First-principles data

tetragonal Be2 Mg1 S4 Zn1 in P-42m, no. 111, +1% (001) biaxial strain by HSE06 -> calculated band gap 4.22 eV